Simulation summary

Within r2SCAN+rVV10, Sr$_{4}$Ti$_{3}$O$_{10}$ in the Ruddlesden-Popper structure with 2 substitutional Ca on the Sr sublattice per 2-formula-unit cell (lowest arrangement found, stress-free, space group Pc, the ideal Ruddlesden-Popper cell's axes a ≤ b) (remark: this method missed its lab check; the Ruddlesden-Popper cell can't hold tilts that may lower it; the cell is polar, so this may be a frozen ferroelectric's response) is found to have an ω$_{soft}$ (E ∥ a) of 88 cm^-1, a soft-mode frequency (E ∥ b) of 88 cm^-1, a soft phonon frequency for polarization along c of 224 cm^-1, a proportion of the ionic dielectric response along a arising from the soft phonon of 0.13, a relative weight of the soft mode in the phonon part of the permittivity (E ∥ b) of 0.13 and a fractional soft-mode contribution to ε$_{ion}$ along c of 0.13.
A Si atom (bonded to 2 Si at 2.37 to 2.49 Å and 1 Ge at 2.44 Å; 1.9 Å from the defect's centre; 3.6 Å into the Si0.5Ge0.5 from the interface) at a Si vacancy (charge -2; 4.9 Å into the Si0.5Ge0.5 from the interface) in a stack of heteroepitaxial Si$_{0.5}$Ge$_{0.5}$ on Si(001) constrained to the substrate's in-plane lattice constant was studied in r2SCAN ΔSCF on HSE06 geometries (remark: atoms' shifts narrowly missed their lab check; one small model of the interface; the frozen core made Si's shifts 12% too large in test molecules), where its ΔE$_{B}$(Si 2p) relative to the same atom in the defect-free system equals -0.36 eV.
Within PBEsol, the 71° mixed dislocation with Burgers vector 1/2⟨111⟩ in cubic niobium (Im-3m, no. 229) (b = 1/2⟨111⟩, line direction ⟨111⟩, slip plane (110), periodic dislocation dipole, core separation 23 Å) (remark: not checked against measurements) is found to have an excess volume per unit length of dislocation line of 1.2 Å³/Å.
Within B3LYP-D4/C-PCM, the first transition state in the aqueous cleavage of the Si-Si bond of Si(OH)3-Si(SiH3)2GeH3 (a cluster model of SiGe) by F⁻ (3 further explicit waters, etchant at 1 mol/L, associative path; at this point: Si-F forms) is found to have a Si-Si bond distance (bond to the leaving group) of 2.337 Å, an abs(ν$_{imag}$) of 141 cm^-1, a length of the forming Si–F bond of 2.233 Å and an angle θ between the incipient bond and the bond to the leaving group (LG) of 80 deg.
Within optB88-vdW//rev-vdW-DF2, the reaction SiH3Cl* → SiH3* + Cl* on Si-terminated PtSi(011) (axes b < a < c) precovered with 6.3 Cl per nm² (surface cell area 1.58 nm²) (remark: not checked against measurements; the layer rearranges into a higher form than its reference, and a lower one may exist; the surface itself rearranges) is found to have a ΔE$_{rxn}$ (species adsorbed separately) of 0.53 eV.
Within optB88-vdW//rev-vdW-DF2, CH$_{3}$F on Ir(100) (remark: the same calculation in rev-vdW-DF2 missed its lab check) is found to have an E$_{ads}$ (negative if bound) of -0.29 eV and an E$_{f}$ [CH$_{4}$(g)/HF(g)/H$_{2}$(g) reference] of 0.79 eV.
the reaction SiH4* → SiH3* + H* on Si-terminated NbSi2(10-12) precovered with 9.1 Cl per nm² (1.53 nm² cell) was studied in harmonic transition-state theory on RPBE//rev-vdW-DF2 (remark: the surface itself rearranges; an adsorbed state may be short-lived; the layer has a lower arrangement that the search missed; the layer rearranges into a higher form than its reference, and a lower one may exist; the search may have missed a lower arrangement of the layer; may include a further rebuilding of the surface; the barrier may be far too high, as the top wasn't joined to the reactant; no saddle, as the path falls straight to the products; the reactant is unbound in this method, so this means little), where its log10(k$_{f}$/s⁻¹) at 200 °C equals 3.1, its log10(k$_{f}$/s⁻¹) at 300 °C equals 4.3 and its log10(k$_{f}$/s⁻¹) at 400 °C equals 5.2.
Al(C$_{2}$H$_{5}$)(acac) on Al-terminated NiAl(100) (acac: acetylacetonate) was studied in r2SCAN+rVV10//rev-vdW-DF2 (remark: the same calculation in rev-vdW-DF2 missed its lab check), where its ΔE$_{f}$ [Al(s), CH$_{4}$(g), H$_{2}$O(g), H$_{2}$(g) reference] equals 2.32 eV.
The band of the bend of NH bonded to three Al (mixed with the bend of OH bonded to Al and Mo; the 2nd highest in wavenumber of 3 such; 2 modes per cell) at the reacting site after the step O-H* + MoO2Cl2 → O-MoO2Cl* + HCl on AlN(10-10) surface with each top-layer Al capped by one OH and each top-layer N by one H (cell area 0.9 nm²) was studied in rev-vdW-DF2 (remark: the product may have lower forms), where its intensity-weighted average harmonic wavenumber equals 931 cm^-1.
Within PBEsol, a 3-atom Nb cluster on bare InP(110) (lowest form found, including any reaction with the surface) (remark: the same calculation in r2SCAN+rVV10 missed its lab check; may include a change of the surface itself; an atom lies within the surface; it reacts with the surface, and a lower structure may well be missing) is found to have an energy gain per atom on clustering of isolated adatoms (positive if clustering is favorable) of 0.65 eV.
Zr–O bond cleavage by H$_{3}$PO$_{4}$ in the zirconium silicate cluster model Zr(OH)$_{3}$-OSi(OH)$_{3}$ in aqueous solution (pathway with the entering group first bound to the metal, at 1 M etchant with 3 more explicit waters) was studied in ωB97M-V/SMD//B3LYP-D4 (remark: this method missed its lab check; the change with temperature is unreliable; the metal has fewer neighbors than in many solids, so may react far more easily than its film; the metal may hold too few waters; ωB97M-V's barriers on metals are below measured ones; forms with a further bridge, which can be much lower, were left out), where its log10 of the per-bond transition state theory rate in s⁻¹ at 80 °C in 1 M etchant equals 5.8 and its log10 of the per-bond transition state theory rate in s⁻¹ at 160 °C in 1 M etchant equals 7.1.
Within HISS, N on O's site with added H near the interface of amorphous SiO2 on β-Ga2O3(-201) (3.1 Å from interface 1 on the β-Ga$_{2}$O$_{3}$ side) (remark: one site in one model; shallow levels aren't counted; the passivant doesn't stay bonded at the defect) is found to have a lowest-formation-energy charge state, E$_{F}$ at VBM of β-Ga$_{2}$O$_{3}$ of 2 e and a preferred charge state for Fermi level at CBM (β-Ga$_{2}$O$_{3}$) of 0.00 e.
Within transition-state theory on r2SCAN+rVV10, a single Ti adatom at an A step (with a square microfacet) of Al(111) (remark: this method missed its lab check on barriers; the adatom is metastable, as it's lower once it enters or rearranges the surface; only a scale, as the barrier is under 3 kT) is found to have an adatom jump rate per path on the terrace at 400 °C of 2.9e+11 s⁻¹.
Within optB88-vdW//rev-vdW-DF2, the reaction SiH2Cl2* → SiHCl2* + H* on Si-terminated Mo3Si(110) precovered with 7.4 Br per nm² (1.35 nm² cell) (remark: the same calculation in rev-vdW-DF2 missed its lab check on clean surfaces' barriers; the saddle has no imaginary mode on a rigid slab; the layer rearranges into a higher form than its reference, and a lower one may exist) is found to have a transition-state energy relative to the adsorbed reactant of 1.31 eV and a TS energy vs. gas-phase reactant of 0.89 eV.
cubic platinum dialuminide (Fm-3m, no. 225) (CaF2-type lattice, uniaxial strain perpendicular to (100), no lateral (Poisson) relaxation) was studied in r2SCAN, where its minimum eigenvalue of the acoustic tensor at 24% tensile strain equals 4.8 GPa.
Within rev-vdW-DF2, the band of the bend of SiH bonded to B, C and two Si (the higher in wavenumber of 2 such; one mode per cell) at the reacting site after the step BH3(g) → BH2* + H* (at the two atoms of one dimer (bare Si and bare C)) on clean 2×1-reconstructed Si(001) surface (cell area 2.4 nm²) (remark: not checked against measurements; the product may have lower forms) is found to have an IR intensity per cell from the dynamic dipole normal to the surface of 0.1 km/mol.
Within RPBE ΔSCF on r2SCAN+rVV10 geometries, a Cl atom (in Cl4W; bonded to W) of reacted WCl6 (split into Cl4W (on Ru) and 2 × Cl (on Ru)) on adsorbate-free Ru (0001) facet (adsorbed at an areal density of 0.99/nm²) (remark: not checked against measurements; other products may be lower) is found to have a Cl 2p3/2 BE shift (after adding the work function of the surface without adsorbates, reference: Cl attached to W in WCl$_{6}$ vapor) of -2.55 eV.
Within rev-vdW-DF2, the band of the rock of NH2 bonded to two Mo (mixed with the twist of NH2 bonded to two Mo; 2 modes per cell) at the reacting site after the step N2H4 → NH2* + NH2* (N2H4 dissociates at its N-N bond) on bare Mo(110) (1.1 nm² cell) (remark: such values missed their lab check in r2SCAN+rVV10; the product may have lower forms) is found to have an intensity-weighted average harmonic wavenumber of 604 cm^-1.
CH$_{2}$NH* dissociation into CH$_{2}$* and NH* on the Al/Ru-terminated RuAl(110) surface was studied in harmonic transition-state theory on r2SCAN+rVV10//rev-vdW-DF2 (remark: the same calculation in rev-vdW-DF2 missed its lab check on barriers; the slab's lower magnetic state isn't used), where its log10(k$_{f}$/s⁻¹) at 200 °C equals 1.3, its log10(k$_{f}$/s⁻¹) at 300 °C equals 3.5, its log10(k$_{f}$/s⁻¹) at 400 °C equals 5.0, its log10 of the reverse rate coefficient in s⁻¹ per surface site at 300 °C, for unit coverages of the reacting species equals -2.1 and its base-10 logarithm of the reactive sticking coefficient at 300 °C equals 0.0.
an unsupported 8-cation-layer (101) slab cleaved from ferroelectric o-Hf$_{0.5}$Zr$_{0.5}$O$_{2}$ (Pca21) (polarization along c, alternating Hf and Zr planes, 3 O per 37 Å² cell on each surface replaced by 2 F each) was studied in LDA on r2SCAN+rVV10 geometries (remark: not checked against measurements; it may have no barrier to the lower form; only metastable), where its vacuum level of the positively polarized surface relative to the negatively polarized surface equals -1.25 eV.
Within optB88-vdW//rev-vdW-DF2, the reaction Si2H6* → SiH3SiH2* + H* on Co/Si-terminated CoSi(100) precovered with 2.6 acac per nm² (1.56 nm² cell, acac: acetylacetonate) (remark: not checked against measurements; the surface itself rearranges; the layer rearranges into a higher form than its reference, and a lower one may exist; it may split as it lands) is found to have a ΔE$_{rxn}$ (species adsorbed separately) of -0.25 eV.
Within PBEsol, vacancy-assisted diffusion of substitutional C on O sites in rock-salt magnesium oxide (path: the lowest for long-range travel, charge -2) (remark: a rival form or path lies close; not checked against measurements) is found to have a lowest principal component of the activation elastic dipole tensor, transition state minus the orientation average of the ground state (positive if the crystal expands) of -0.3 eV, an intermediate principal component of the activation elastic dipole, saddle point minus orientation-averaged ground state (positive if it expands the crystal) of 3.7 eV and a max. principal value of the migration dipole tensor, transition state minus orientational average of the ground state (> 0 for expansion) of 22.7 eV.
The band of the O-H stretch of hydrogen-bonded OH bonded to Hf (one mode per cell) at the reacting site before the step O-Hf(C5H5)(OH)2* + H2O → O-Hf(OH)3* + CpH (earlier: HfCp(NMe2)3 binds at O-H and loses NMe2 as HNMe2, then H2O replaces the grafted group's NMe2 with OH, releasing HNMe2 (twice)) on α-cristobalite SiO2(101) with 4.9 single silanols per nm² (1.6 nm² cell) was studied in PBEsol (remark: not checked against measurements; rough, from few k-points), where its in-plane IR intensity per cell (x + y) equals 1300 km/mol.
Within a mean-field microkinetic model on optB88-vdW//rev-vdW-DF2 (worse than guessing on published processes), thermal HfSi ALD on Si-terminated HfSi(210) (b < c < a) using a HfF$_{4}$/SiH$_{3}$N(CH$_{3}$)$_{2}$ pulse sequence (doses: 10 Pa for 2 s then 100 Pa for 10 s, with 5 s purges) (remark: this model missed its lab check; saturation is unsure, as dense layers rebuild the surface; no growth of HfSi, with solid SiC favoured; that may be false, as this functional puts deposition too far uphill) is found to have a net Hf GPC at 300 °C of 0.00 atoms/nm² and a net Si GPC at 300 °C of 0.00 atoms/nm².